First-principles data

MgLaY [Cmcm, No. 63] by HSE (remark: doubtful: it includes the strain energy of another functional's geometry) -> formation energy per atom -0.09 eV/atom
CaMgC3 [Pmn21] by TM -> formation energy per atom 0.00 eV/atom
Zr6Si2Al [P-62m, No. 189] by r2SCAN-L -> formation energy per atom -0.54 eV/atom
ZnTe [I4/m] by MACE-MPA-0 (machine-learned potential) -> formation energy per atom -0.38 eV/atom [experimental value: ZnTe (zincblende, F-43m): formation enthalpy -119.2 kJ/mol (298 K)]
Co3Rh [Pm-3m, No. 221] by RPA@PBEsol (remark: doubtful: it includes the strain energy of another functional's geometry) -> formation energy per atom 0.01 eV/atom
PdO2 (palladium dioxide) [P-3m1, No. 164] by r2SCAN+rVV10 -> formation energy per atom -0.48 eV/atom
PrMn2SiGe [Cmcm, No. 63] by MACE-MPA-0 (machine-learned potential) -> formation energy per atom -0.54 eV/atom
MnCuP4 [P2/m, No. 10] by r²SCAN -> formation energy per atom -0.17 eV/atom
NiAuAl2 [P3m1, No. 156] by SevenNet-l3i5 (machine-learned potential) -> formation energy per atom -0.15 eV/atom
AgCd2AlSe4 [I-42m, No. 121] by PET-OMAD-S (machine-learned potential) -> formation energy per atom -0.57 eV/atom
LaHAt2 [P63/mmc, No. 194] by PET-MAD-S 1.6+D3(BJ) (machine-learned potential) -> formation energy per atom -1.45 eV/atom
SrCaBi2F10 [C2] by SOGGA -> formation energy per atom -3.03 eV/atom